Simulation summary

Crystal	System	Method	Remark	Rising-edge energy at 0.25 Mb in the O K-edge absorption spectrum [eV]	Center of mass of the O K-edge XAS spectrum between 528 and 548 eV [eV]	1st peak energy in O K-XANES (of 2 peaks) [eV]	O K-edge absorption peak energy (2nd of 2 peaks) [eV]
amorphous InGaZnO4	mean spectrum of 8 random O atoms, defect-free, quenched sample 6, 1 eV broadening, energy scale calibrated to ZnO's measured peak	r²SCAN with half a core hole	such values missed their lab check; a learned potential made the glass	532.10	538.89	535.2	537.5